Simulation summary

| crystal | symmetry | method | result |
|---|---|---|---|
| CsKLiBi | R3m, No. 160 | r2SCAN+rVV10 | nearest neighbours (Li–Bi) 3.09 Å; nearest neighbours (K–Li) 3.51 Å; nearest neighbours (Cs–Bi) 3.89 Å |
| Ag₃VSe₄ | Pmn2₁, No. 31 | r2SCAN+rVV10 | electron mass (along c) 1.5 m_e; electron mass (along b) 2.8 m_e; electron mass (along a) 3.5 m_e |